r²SCAN+rVV10 with HSE06 band edges predicts that $\mathrm{Li_{Zn}}$ in ordered Mg$_{0.8}$Zn$_{0.2}$Se in R3m (under the most favorable growth conditions for the defect) (remark: further charges may be stable) has a formation energy with Fermi level at valence band top (charge 0) of 0.82 eV and a formation energy with Fermi level at valence band top (charge -1) of 1.67 eV.

r2SCAN predicts that the (10-11) surface of GdCuO2 in P63/mmc (ending in half a plane of Gd over O) has a moment within spheres of topmost atoms (Gd) of 6.72 μB.

r2SCAN predicts that the (010) surface of La2MgRhO6 in P21/c (ending in 2 O over La) has a surface energy of 1.42 J/m2.

HSE06 predicts that Zn$_2$SrAs$_2$(0001) in P-3m1 (top layer Zn, then As, from the bulk band edges) has an ionization energy of 4.69 eV.

r2SCAN predicts that a statistically disordered mixed crystal of Bi$_{0.5}$Sb$_{0.5}$O$_2$ in C2/c has an energy of formation of -1.30 eV/atom.

HSE06 gives C40 CrSi$_2$(10-10) (top layer 2 Si, then Si, from the bulk band edges) an electron affinity of 3.32 eV.

r²SCAN with HSE06 band edges gives O vacancy in Ba3As2P4O16 in C2/c (site 8f at 0.18 0.16 0.46, in the growth that favours it most) (remark: further charges may be stable) a formation energy with Fermi level in mid gap of 2.35 eV.

r2SCAN gives the (111) surface of Ti3NiAl2N in Fd-3m (ending in 3 Al over 3 Ti and, on the other side, ending in 3 Ti over NiN3) a mean surface energy of 2.22 J/m² and a mean tensile surface stress averaged over directions of 2.6 N/m.

r²SCAN with HSE06 band edges predicts that $\mathrm{Si_{P}}$ in SrSi$_7$P$_{10}$ in P1 (Wyck. 1a, frac. coords. 0.92 0.64 0.16, most defect-favoring growth limit) has a formation energy with Fermi level at valence band top (charge +1) of 0.33 eV, a formation energy with Fermi level at valence band top (charge 0) of 1.49 eV and a formation energy with Fermi level at valence band top (charge -1) of 2.29 eV.

r²SCAN+rVV10 gives a statistically disordered mixed crystal of MgZnSe (62.5% Mg) in P6$_3$mc an energy of formation of -1.21 eV/atom.

r²SCAN with HSE06 band edges predicts that Ta on Ti's site in BaTiO3 in Amm2 (in the growth that favours it most) (remark: further charges may be stable; By its imaginary polar vibration the perfect crystal would distort at 0 K, and these numbers are for the undistorted form) has a formation energy with Fermi level at valence band top (charge +1) of -3.27 eV and a formation energy with Fermi level at valence band top (charge 0) of 0.39 eV.

HSE06 gives O on P's site next to interstitial H in zinc-blende InP in F-43m (remark: O_P–H_i(0) has rearranged away from the named sites) a binding energy (positive if they attract) (Fermi level at the conduction band's bottom) of 1.64 eV and a binding energy (positive if they attract) (between neutral defects) of 1.69 eV.

HSE06 gives the ($\mathrm{B_{Al}}$ + $\mathrm{V_{Al}}$) complex in wurtzite AlN in P6$_3$mc (remark: B_Al–v_Al can rearrange into a lower defect) a metastable transition level above valence band (+2/+1) of 0.14 eV and a metastable transition level below conduction band (+2/+1) of 5.45 eV.

r²SCAN with HSE06 band edges predicts that $\mathrm{V_{O}}$ in ordered In$_{1.5}$Ga$_{0.5}$O$_3$ in R-3 (18f position, fractional coordinates 0.02, 0.2, 0.4, synthesis conditions most favouring the defect) (remark: further charges may be stable) has a formation energy with Fermi level at valence band top (charge +2) of -4.16 eV, a formation energy with Fermi level at valence band top (charge +1) of -1.46 eV and a formation energy with Fermi level at valence band top (charge 0) of 1.30 eV.

r²SCAN with HSE06 band edges predicts that $\mathrm{S_{i}}$ in ordered Cd$_{0.5}$Zn$_{0.5}$S in P-4m2 has a transition level above valence band (+1/0) of 0.52 eV and a transition level below conduction band (+1/0) of 2.02 eV.

r²SCAN with HSE06 band edges gives $\mathrm{F_{O}}$ in SiO$_2$ in Cc (Wyck. 4a, frac. coords. 0.44 0.44 0.02, most defect-favoring growth limit) a formation energy with Fermi level in mid gap of 1.06 eV.